{"compound": "m-hafnium oxide", "system": "Co interstitial, charge 0, spin 1/2, about C1 symmetry, nucleus: O with 1 Co at 2.16 Å and 4 Hf at 2.18 to 2.29 Å, 2.16 Å from the atom with the most spin", "method": "PBEsol on HSE06 geometries", "isotropic hyperfine interaction with the oxygen-17 nucleus [MHz]": -40.0, "¹⁷O dipolar hyperfine coupling T (A∥ = a_iso + 2T) [MHz]": -9.61, "¹⁷O quadrupole coupling constant [MHz]": -1.88, "Voronoi spin population of the atom [electrons]": 0.055}
{"compound": "alpha-quartz SiO2", "space_group": "P3221", "system": "B on Si's site next to C on O's site, charge -1, spin 1, about C1 symmetry, nucleus: O with 2 Si at 1.60 to 1.64 Å, 2.84 Å from the atom with the most spin", "method": "hybrid DFT (HSE06)", "isotropic hyperfine interaction with the oxygen-17 nucleus [MHz]": -3.69, "¹⁷O dipolar hyperfine coupling T (A∥ = a_iso + 2T) [MHz]": -2.07, "¹⁷O quadrupole coupling constant [MHz]": -5.13, "η": 0.24, "Voronoi spin population of the atom [electrons]": 0.030, "spin-up minus spin-down s occupation in the atom's PAW sphere [electrons]": 0.001}
{"compound": "θ-alumina", "space_group": "C2/m", "system": "vacant O site, charge -1, spin 1/2, on the O site with 3 Al at a mean 1.79 Å, about Cs symmetry, nucleus: O with 3 Al at 1.75 to 1.87 Å, 5.73 Å from the atom with the most spin", "method": "DD-PBE0 on HSE06 geometries", "isotropic hyperfine interaction with the oxygen-17 nucleus [MHz]": -16.4, "¹⁷O dipolar hyperfine coupling T (A∥ = a_iso + 2T) [MHz]": -1.97, "¹⁷O quadrupole coupling constant [MHz]": 3.40, "Voronoi spin population of the atom [electrons]": 0.028}
{"compound": "IGZO", "space_group": "P2/m", "system": "F interstitial paired with the H interstitial, Ga and Zn ordered in rows, charge +1, spin 1/2, about C1 symmetry, nucleus: O with 2 Ga at 1.81 to 2.07 Å and 1 Zn at 2.02 Å, 2.25 Å from the atom with the most spin", "method": "DD-PBE0 on HSE06 geometries", "remark": "a lower, rearranged state exists", "isotropic hyperfine interaction with the oxygen-17 nucleus [MHz]": -41.6, "¹⁷O dipolar hyperfine coupling T (A∥ = a_iso + 2T) [MHz]": -60.6, "¹⁷O quadrupole coupling constant [MHz]": -4.63, "Voronoi spin population of the atom [electrons]": 0.360}